Simulation summary

Task: estimate the r²SCAN+U result for triclinic W2Cr3Mn3O16 (P1, #1).
Answer: formation energy from the elements -2.06 eV/atom

Task: estimate the DFT (r2SCAN) result for Zr2WGe2 (P4/mbm).
Answer: formation energy from the elements -0.64 eV/atom

Task: estimate the DFT (r2SCAN) result for tetragonal InZr4Si (P4/mcc, #124).
Answer: formation energy from the elements -0.53 eV/atom

Task: estimate the DFT (r2SCAN) result for orthorhombic GaZn2 (Pnma, #62).
Answer: formation energy from the elements 0.06 eV/atom

Q: What does DFT (r2SCAN) give for orthorhombic Ru3La2 (Fdd2, #43)?
A: The formation energy from the elements is -0.17 eV/atom.

Q: What does DFT (r2SCAN) give for rhombohedral GaPd6La2 (R-3m, #166)?
A: The formation energy from the elements is -0.87 eV/atom.

Q: What does DFT (r2SCAN) give for orthorhombic RbAgH2F4 (I222, #23)?
A: The formation energy from the elements is -1.90 eV/atom.

Task: estimate the DFT (r2SCAN) result for orthorhombic Pd2NbTa (Pmmm, #47).
Answer: formation energy from the elements -0.29 eV/atom